trigonal strontium zirconium aluminum oxide Sr3ZrAl2O9 [P-3m1], Zn_Al, 1 of 4 replaced; r²SCAN+SOC; substitution energy 6.8 eV
triclinic Ti-Ta-Nb compound Ti2Ta4Nb [P-1]; DFT-PBEsol; density of states within about 0.4 eV of the Fermi level 1.434 states/eV per atom
tetragonal copper indium iron selenide Cu2InFeSe4 [I-42m], (100)-oriented surface, 14.1 Å thick layer; PET-OMat-S (machine-learned potential); surface energy 0.5 J/m2
hexagonal zirconium selenide Zr2Se [P63/mmc], (11-20)-oriented surface, 6.9 Å thick layer; DFT-r2SCAN; mean distance to the nearest neighbour 2.709 Å; distance between the film's outermost nuclei 5.843 Å; shortest distance between two atoms 2.675 Å
CaFe2BiO6 [R3], Mn substituting for Fe (site 2 of 2), 12.5% Mn; PBEsol+DMFT; largest lasting moment of a d shell in the paramagnet 4.323 μB; largest instantaneous moment of a d shell 4.404 μB
hexagonal Hf-Pd-Ga compound Hf6PdGa2 [P-62m], (10-10)-oriented surface, 6.7 Å thick layer; DFT-HSE06 (remark: doubtful: it includes the strain energy of another functional's geometry); surface energy 2.0 J/m2
MoNiCu [P-6m2], (11-20) surface, 6.1 Å film; SevenNet-0 (machine-learned potential); surface energy 2.0 J/m2
monoclinic In2CuAgSe2Te2 [C2]; DFT-HSE06; formation energy -0.5 eV/atom
tetragonal barium copper phosphide BaCu2P2 [P4/nmm], neutral V_Ba, relative to the pure elements, supercell of 30 atoms; r²SCAN+SOC (remark: doubtful: it includes the strain energy of another functional's geometry); formation energy 4.1 eV
BGe5N8 [Cc], middle pair; DFT-r2SCAN; net spin moment of the cell 2 μB; largest spin moment on one atom 0.251 μB
orthorhombic Ca-Ga compound Ca5Ga3 [Fmmm], neutral V_Ga (site 2 of 3), 32-atom host supercell; HSE12s (remark: doubtful: the average over energy may be far from the value at the Fermi level itself, and can even change the other way); density of states within about 0.4 eV of the Fermi level 0.615 states/eV per atom
trigonal cesium hexafluoroplatinate(IV) (Cs2PtF6) [P-3m1]; DFT (LDA); formation energy -2.5 eV/atom
tetragonal La-Zn-In compound La6ZnIn [I4/mmm]; SevenNet-l3i5 (machine-learned potential) (remark: doubtful: it relaxed to a cell whose proportions differ from the given one's by over 8%); lowest optical phonon at the zone centre (negative if imaginary) 15.68 cm⁻¹
Sc7As2Te2 [Imm2], neutral As vacancy, 33-atom cell, from the pure elements; DFT-HSE06 (remark: doubtful: it includes the strain energy of another functional's geometry); formation energy 4.4 eV
Ga2S2Se [I41md], neutral Ga vacancy, 40-atom cell; GW (G₀W₀@r²SCAN); calculated widest gap near the Fermi level 2.023 eV; calculated gap between filled and empty levels 2.023 eV
ScGa3Al2P6 [C222]; PET-OMAD-S (machine-learned potential); volume 21 Å³/atom